[r²SCAN+rVV10] bare TaN(100) (cubic, distorted), reaction MoOF4 → MoOF3* + F*, 1.54 nm² of surface per supercell (remark: not checked against measurements; the ideal slab's distortion is peculiar to this cell): energy of the adsorbed products relative to the separated reactants = -7.13 eV
[HSE06-D3(BJ)//r²SCAN+rVV10] a-WO3 surface (4.1 OH nm⁻²) representing the native oxide of tungsten, reaction O-[C5H13O2Si]* + MoO2Cl2 → O-MoOCl2(O[C5H13O2Si])* at a full inhibitor layer of trimethoxy(propyl)silane (bound by Si(nPr)(OMe)3 + H* → SiC5H13O2* + CH4O; 2.0 per nm²), less one molecule per cell,, 1.46 nm² of surface per supercell (remark: not checked against measurements; one patch of a glass that a learned potential made): energy of the adsorbed products relative to the separated reactants = -0.11 eV
[r²SCAN+rVV10] dried amorphous SiO2 with 1.4 × 10¹⁴ free OH/cm² and strained, exposed surface Si, reaction O-H* + Hf(NMe2)4 → O-Hf(NMe2)3* + HNMe2 (Hf(NMe2)4 = tetrakis(dimethylamido)hafnium) at a full inhibitor layer of aniline (bound by aniline → C6H6N* + H*; 1.4 per nm²), 1.45 nm² of surface per supercell (remark: not checked against measurements; one patch of a glass that a learned potential made; the slab has a lower form): energy of the adsorbed products relative to the separated reactants = -1.73 eV, ΔE_r for non-interacting reactants going to non-interacting products = -1.53 eV
[optB88-vdW//r²SCAN+rVV10] TiN(111) capped with a complete NH layer in place of the next N layer, reaction N-H* + HfCp(NMe2)3 → N-Hf(NMe2)3* + CpH (HfCp(NMe2)3 = (cyclopentadienyl)tris(dimethylamido)hafnium), 0.93 nm² of surface per supercell (remark: not checked against measurements): energy of the adsorbed products relative to the separated reactants = -0.78 eV, ΔE_r for non-interacting reactants going to non-interacting products = -0.17 eV, by-product desorption energy = 0.60 eV
[r²SCAN+rVV10] non-crystalline TiO2 with 4.1 surface OH groups per square nanometer, reaction Ru(acac)2(CO)2 → RuC12H14O6* (in which its C bonds to the surface's O; Ru(acac)2(CO)2 = bis(acetylacetonato)dicarbonylruthenium), 1.46 nm² of surface per supercell (remark: not checked against measurements; one patch of a glass that a learned potential made): energy of the adsorbed products relative to the separated reactants = -0.59 eV
[r²SCAN+rVV10] hydroxylated (0001) face of hexagonal La2O3 at an areal OH density of 10.0 nm⁻², reaction [C4H9S]* + MoCl5 → Cl* + [C4H9S]MoCl4 at a full inhibitor layer of butanethiol (bound by BuSH + OH* → C4H9S* + H2O; 5.8 per nm²), less one molecule per cell,, 1.20 nm² of surface per supercell (remark: not checked against measurements; other bonds change too; the slab has a lower form; the surface has many forms, and lower ones may exist): ΔE_r for non-interacting reactants going to non-interacting products = -0.63 eV
[rev-vdW-DF2//r²SCAN+rVV10] amorphous HfO2 with 6.7 OH per nm², reaction OctPO3H2* → OctPO3H2 at a full inhibitor layer of octylphosphonic acid (bound by OctPO3H2 + OH* → PC8H17O3* + H* + H2O; 5.0 per nm²), 1.19 nm² cell (remark: r2SCAN+rVV10 missed its lab check on layers' densities and losses; one patch of a glass that a learned potential made): energy of reaction to the separated products = 2.03 eV
[HSE06-D3(BJ)//r²SCAN+rVV10] Si(100)-(2×1), with one NH2 and one H on each dimer, and every NH2 on the same side of the row, reaction Si-H* + MoCl5 → Si-Cl* + MoHCl4 at a full inhibitor layer of butanethiol (bound by BuSH + NH2* → C4H9S* + NH3; 3.4 per nm²), less one molecule per cell,, 1.18 nm² cell (remark: not checked against measurements): energy of the adsorbed products relative to the separated reactants = -1.22 eV, ΔE_r for non-interacting reactants going to non-interacting products = -0.35 eV
[optB88-vdW//r²SCAN+rVV10] clean Cu(111) surface, reaction Ru(tmm)(CO)3 → Ru(tmm)(CO)2* + CO* (Ru(tmm)(CO)3 = tricarbonyl(trimethylenemethane)ruthenium) at a full inhibitor layer of p-toluidine (bound by toluidine → C7H8N* + ½ H2; 4.0 per nm²), 1.48 nm² of surface per supercell (remark: not checked against measurements; a surface atom is drawn up, over an unknown barrier; the inhibitors move aside, over an unknown barrier): energy of the adsorbed products relative to the separated reactants = 0.91 eV
[rev-vdW-DF2//r²SCAN+rVV10] clean Pt(111) surface, reaction MoO2Cl2 → MoO2Cl* + Cl* at a full inhibitor layer of pyridine (bound by pyridine → C5H4N* + ½ H2; 4.2 per nm²), 1.67 nm² of surface per supercell (remark: not checked against measurements; the inhibitors move aside, over an unknown barrier): energy of the adsorbed products relative to the separated reactants = -0.38 eV
[HSE06-D3(BJ)//r²SCAN+rVV10] hydroxylated wurtzite ZnO(0001), with 5.6 bridging OH per nm², reaction HfCl4 → HfCl3* + Cl* at a full inhibitor layer of butanethiol (bound by BuSH + OH* → C4H9S* + H2O; 5.5 per nm²), less one molecule per cell,, 1.44 nm² cell (remark: not checked against measurements; in the adsorbed product the ligand only bridges to the surface; other bonds change too; the polar slab has an unscreened field): energy of the adsorbed products relative to the separated reactants = -1.62 eV
[r²SCAN+rVV10] amorphous MoO3 with 4.1 OH per nm² (a model of molybdenum's native oxide), carrying the product of Ru(cymene)(chd) → Ru(cymene)* + chd, reaction Ru(cymene)* + H2 → RuH(cymene)* + H* (with that H on an atom that held the fragment), 1.46 nm² cell (remark: not checked against measurements; one patch of a glass that a learned potential made; the precursor's own reaction is doubtful): energy of the adsorbed products relative to the separated reactants = -0.22 eV
[RPBE//r²SCAN+rVV10] bare NiAl(110), reaction Ru(EtCp)2 → Ru(EtCp)* + EtCp* (Ru(EtCp)2 = bis(ethylcyclopentadienyl)ruthenium), 0.92 nm² cell (remark: not checked against measurements): E(adsorbed products) − E(separated reactants), with the surface annealed = 1.97 eV
[r²SCAN+rVV10] clean Co(0001) surface, reaction Ru(acac)3 → Ru(acac)2* + acac* (Ru(acac)3 = tris(acetylacetonato)ruthenium), 1.47 nm² of surface per supercell (remark: not checked against measurements): E(adsorbed products) − E(separated reactants), with the surface annealed = -3.50 eV
[rev-vdW-DF2//r²SCAN+rVV10] bare Ru(0001), reaction Cu(hfac)2 → C10HCuF12O4* + H* (by C-H scission; Cu(hfac)2 = bis(hexafluoroacetylacetonato)copper), 1.57 nm² cell (remark: not checked against measurements): energy of the adsorbed products relative to the separated reactants = -4.54 eV
[r²SCAN+rVV10] clean W(110) surface, reaction Mo(C6H6)2 → C12H11Mo* + H* (by C-H scission) at a full inhibitor layer of aniline (bound by aniline → C6H6N* + ½ H2; 2.7 per nm²), less one molecule per cell,, 1.48 nm² of surface per supercell (remark: not checked against measurements; a spectator ligand has slipped on or left its metal; a structure isn't fully relaxed; other bonds change too): energy of the adsorbed products relative to the separated reactants = -2.68 eV
[optB88-vdW//r²SCAN+rVV10] GaN(0001) with 3/4 ML OH and 1/4 ML H2O on the top-layer Ga atoms, reaction O-H* + MoF6 → O-MoF5* + HF, 1.05 nm² of surface per supercell (remark: not checked against measurements; the polar slab has an unscreened field; the slab has a lower form): energy of the adsorbed products relative to the separated reactants = -1.20 eV, ΔE_r for non-interacting reactants going to non-interacting products = -0.36 eV, overall reaction energy, separated reactants to separated products (annealed surface) = -0.81 eV, by-product desorption energy = 0.84 eV
[HSE06-D3(BJ)//r²SCAN+rVV10] hydroxylated rutile SnO2(110) carrying 4.7 terminal OH per nm² and 4.7 bridging OH per nm², reaction O-H* + MoO2Cl2 → O-MoOCl2(OH)*, 1.29 nm² of surface per supercell (remark: not checked against measurements; other bonds change too; sensitive to the slab's thickness; the product is barely a minimum): energy of the adsorbed products relative to the separated reactants = -1.00 eV
[rev-vdW-DF2//r²SCAN+rVV10] amorphous Al2O3 with 7.2 OH per nm², reaction Ru(dmpd)2 → Ru(dmpd)* + dmpd* (Ru(dmpd)2 = bis(2,4-dimethylpentadienyl)ruthenium), 2.22 nm² cell (remark: not checked against measurements; one patch of a glass that a learned potential made; other bonds change too; the slab has a lower form): E(adsorbed products) − E(separated reactants), with the surface annealed = 1.36 eV
[HSE06-D3(BJ)//r²SCAN+rVV10] amorphous Si2N2O surface model with NH2, OH and NH groups at respective areal densities of 1.7, 3.4 and 3.4 nm⁻², reaction Ru(PhEt)(Et-chd) → Ru(PhEt)* + Et-chd (Ru(PhEt)(Et-chd) = (1-ethyl-1,4-cyclohexadiene)(ethylbenzene)ruthenium), 1.18 nm² of surface per supercell (remark: not checked against measurements; its edge-sharing tetrahedra may be unusually reactive; one patch of a glass that a learned potential made; the slab has a lower form): ΔE_r for non-interacting reactants going to non-interacting products = 1.57 eV
[optB88-vdW//r²SCAN+rVV10] bare Ta(110), reaction Ru(tmm)(CO)3 → C7H5O3Ru* + H* (by C-H scission; Ru(tmm)(CO)3 = tricarbonyl(trimethylenemethane)ruthenium), 1.23 nm² cell (remark: not checked against measurements): energy of the adsorbed products relative to the separated reactants = -7.30 eV
[HSE06-D3(BJ)//r²SCAN+rVV10] non-crystalline InGaZnO4 with 6.9 surface OH groups per square nanometer, reaction O-H* + Ru(dmbd)(CO)3 → O-Ru(CO)3(dmbd·H)* (Ru(dmbd)(CO)3 = tricarbonyl(2,3-dimethylbutadiene)ruthenium), 1.16 nm² of surface per supercell (remark: not checked against measurements; one patch of a glass that a learned potential made; the slab has a lower form): energy of the adsorbed products relative to the separated reactants = 0.30 eV
[HSE06-D3(BJ)//r²SCAN+rVV10] Cu native-oxide surrogate, Cu2O(100) with 5.6 bridging OH per square nanometer, reaction O-[C6H11]* + Ru(EtCp)2 → O-Ru(EtCp)* + [C6H11]EtCp (Ru(EtCp)2 = bis(ethylcyclopentadienyl)ruthenium) at a full inhibitor layer of 3-hexyne (bound by hexyne + H* → C6H11*; 2.8 per nm²), less one molecule per cell,, 1.43 nm² of surface per supercell (remark: not checked against measurements): energy of the adsorbed products relative to the separated reactants = 1.78 eV, ΔE_r for non-interacting reactants going to non-interacting products = 2.01 eV
[ωB97M-V//r²SCAN+rVV10] a-Si3N4 with 4.3 F/nm² and 4.3 NH/nm², reaction N-H* + RuCp2 → N-Ru(C5H5)* + CpH (RuCp2 = bis(cyclopentadienyl)ruthenium), 1.16 nm² of surface per supercell (remark: not checked against measurements; its edge-sharing tetrahedra may be unusually reactive; one patch of a glass that a learned potential made; the slab has a lower form): energy of the adsorbed products relative to the separated reactants = 0.92 eV, ΔE_r for non-interacting reactants going to non-interacting products = 2.63 eV, by-product desorption energy = 1.71 eV